With rev-vdW-DF2, we obtain for W(NtBu)2(NMe2)2 adsorbed on bare Ru(0001) (non-dissociative adsorption, θ = 0.63 nm⁻²) (remark: partly dissociated, with a bond stretched by over 18%; at best metastable, as a reacted form is lower in r2SCAN+rVV10) a shortest bond from adsorbate W to surface Ru of 2.37 Å.